First-principles data

PtPdSi2 (space group Pmc21), (010)-oriented surface, 12.0 Å film; PBEsol; average DOS within approximately ±0.2 eV of the Fermi level 0.481 states/eV per atom
Ta2Co (space group I4/mcm); PBEsol; average DOS within approximately ±0.2 eV of the Fermi level 0.824 states/eV per atom
InSb3SeS2Te3, 2D sheet; PBE; mixing enthalpy ΔH_mix with respect to InSb3Se3Te3 and InSb3S3Te3 in the same 2D structure -0.038 meV per atom
TiWO4 (space group I-4m2); AM05; average DOS within approximately ±0.2 eV of the Fermi level 0.316 states/eV per atom